largely disordered Al3Hf on an amorphous HfSiO4 substrate, with 7 interfacial O atoms per nm² by r2SCAN with HSE06 band edges (remark: a learned potential made the glass; doubtful) => ΦBp 5.018 eV
CdTe(110) [F-43m] grown on CdZnTe2(100) [P-4m2] [zincblende (110)] by r2SCAN+rVV10 => work of separation W_sep 0.79 J/m^2, smallest atom-to-atom distance between the two slabs 2.64 Å, interfacial dipole shift -0.11 eV